{"compound": "(11-20) BiY2Te surface", "space_group": "R-3m, rhombohedral", "system": "4.4 Å film", "method": "AM05", "workfunction [eV]": 3.1}
{"compound": "(110) AlCuNiNb surface", "space_group": "F-43m, cubic", "system": "10.6 Å film", "method": "MGGAC", "workfunction [eV]": 4.8}